First-principles data

Calculations on dicalcium silicate (100) covered by magnesium cyanamide (01-12) with r2SCAN+rVV10 yield a work of separation of 1.06 J/m², a shortest distance across of 2.15 Å and an interface dipole of 2.21 eV.
Calculations on molybdenum mononitride (10-11) covered by aluminum diboride (10-11) with r2SCAN+rVV10 yield a work of separation of 2.77 J/m², a shortest distance across of 1.53 Å and a contact potential of 0.555 eV.
With r2SCAN+rVV10, we obtain for a nickel(111) coating on baddeleyite-type zirconia(111) (remark: this method failed a lab check: a work of adhesion's change between two substrates) a work of separation of 1.39 J/m², a work of adhesion (at most twice the metal's surface energy) of 1.39 J/m² and a contact angle of 116 degrees. When Ni on ZrO2 is measured, the work of adhesion is 0.9 J/m² (liquid metal).
Calculations on barium orthostannate (001) covered by yttrium fluoride (010) with r2SCAN+rVV10 yield a work of separation of 0.362 J/m², a shortest distance across of 2.79 Å and an interface dipole of 0.106 eV.
With r2SCAN+rVV10, we obtain for silicon(100) covered by InGaP2(112) [zincblende (110)], fit 4 a work of separation of 1.69 J/m², a shortest distance across of 2.28 Å and an interface dipole of -0.210 eV.
Calculations on AuSn(0001) covered by divanadium carbide (010) with r2SCAN+rVV10 yield a work of separation of 2.69 J/m², a shortest distance across of 2.17 Å and a contact potential of -0.459 eV.
With r2SCAN+rVV10, we obtain for Si3Ge(112) [diamond structure (110)] covered by cubic zinc sulfide (110) a work of separation of 1.97 J/m², a shortest distance across of 2.25 Å and an interface dipole of -0.349 eV.
With r2SCAN+rVV10, we obtain for Fm-3m Au(100) on I4/mmm Rb2HgO2(001), fit 2 (remark: this method failed a lab check: work of separation) a work of separation of 0.409 J/m².
With r2SCAN+rVV10, we obtain for Pm-3m LaPd3(111) on Pm-3m ScAl3(111) a work of separation of 2.72 J/m², a shortest distance across of 2.75 Å and a contact potential of -0.812 eV.
With r2SCAN+rVV10, we obtain for antimony(01-15) covered by titanium(10-10), fit 3 a work of separation of 2.55 J/m², a shortest distance across of 2.61 Å and a contact potential of -0.228 eV.
With r2SCAN+rVV10, we obtain for AuSn(10-10) covered by ditantalum boride (001) a work of separation of 2.94 J/m², a shortest distance across of 2.79 Å and a contact potential of 0.700 eV.
Calculations on gallium germanium telluride (0001) covered by germanium(111) with r2SCAN+rVV10 yield a work of separation of 0.683 J/m², a shortest distance across of 3.45 Å and an interface dipole of 0.342 eV.